Simulation summary

pristine TiN(100), reaction [C2H5O]* + Ru(tmm)(CO)3 → [C2H5O]Ru(tmm)(CO)2* + CO (Ru(tmm)(CO)3 = tricarbonyl(trimethylenemethane)ruthenium) at a full inhibitor layer of ethanol (bound by EtOH → C2H5O* + ½ H2; 6.7 per nm²), A = 1.78 nm², P = 10 Pa | transition-state theory on rev-vdW-DF2//r2SCAN+rVV10 (remark: not checked against measurements; from a constrained structure, not a true saddle; its electronic state is in doubt; the final products' energy is unknown; with estimated vibrations) | base-10 logarithm of the per-site net rate in s⁻¹ at 150 °C, assuming no competing reactions: -65.3 | base-10 logarithm of the per-site net rate in s⁻¹ at 250 °C, assuming no competing reactions: -53.3 | base-10 logarithm of the per-site net rate in s⁻¹ at 350 °C, assuming no competing reactions: -45.1
aqueous equilibrium [NbO(O2)2(H2O)2]⁻ ⇌ [NbO(O2)2(OH)]²⁻ + H2O + H⁺, ligand, in any protonation state: peroxide | ωB97M-V/SMD//B3LYP-D4 with 12 explicit outer waters plus a DLPNO-CCSD(T) correction found without them (remark: the same calculation in ωB97M-V/SMD missed its lab check; the method's mean absolute error on like measurements is 1.9 log units) | dissociation constant (pKa, 25 °C): 6.8
gas-phase reaction WEt6 → WEt5 + Et | a collision-limit estimate on PBE0-D3(BJ) (remark: not checked against measurements; at the collision or kT/h limit) | maximum possible log10 k∞ at 400 °C, k∞ in s⁻¹: 13.1
zinc-blende InP (F-43m), interstitial H, in the lowest form on its migration path | r²SCAN (remark: this method missed its lab check) | relaxation volume (charge state +1, electron reservoir at the VBM): 14.1 Å3 | charge-state +1 relaxation volume, Fermi level pinned to the conduction band edge: 27.8 Å3